Simulation summary

Formula, Symmetry, Case, lab value, Method, Result
O8Sr3V2, "R-3m, #166", (0001) facet, -, r²SCAN, adsorption energy of H2O -0.87 eV
RbNaGe2O5, P21/c, -, -, HSE, computed least direct gap 4.92 eV; computed band gap with spin-orbit coupling 4.92 eV; density 3.69 g/cm³; energy above competing phases 12 meV/atom
CuMn3PbPd5, "P4/mmm, #123", -, -, r²SCAN, density 10.47 g/cm³; energy above competing phases 27 meV/atom; cohesive energy 4.08 eV/atom; states at Fermi level 0.26 per eV per atom
AlTaO4, P2/c, -, "AlTaO4 (alumotantite, Pbcn): density = 7.47 g/cm³", r²SCAN, density 7.50 g/cm³; energy above competing phases 9 meV/atom; cohesive energy 7.02 eV/atom
CsS2Sc, "C2/c, #15", -, -, r²SCAN, formation energy -1.9 eV per atom
VFeB6, P63/mmc, -, -, r²SCAN, shear modulus 162 GPa; Young's modulus 384 GPa
orthorhombic NiGe, Pnma, -, -, r2SCAN-L, formation energy -0.2 eV per atom
Al2GaTi, "I4/mmm, #139", -, -, r²SCAN, magnetic moment 0.0 μB per atom
Rh2Si2Sm, "I4/mmm, #139", "(001) facet, differently terminated", -, r²SCAN, work function 2.6 eV
Al2BaSn2, "Pnma, #62", -, -, r²SCAN, volume 29 Å³ per atom
B3Ir2Mo2Re, "P3m1, #156", -, -, r²SCAN, volume 12 Å³ per atom
Ga5O12Tl3, "Ia-3d, #230", -, -, r²SCAN, volume 12 Å³ per atom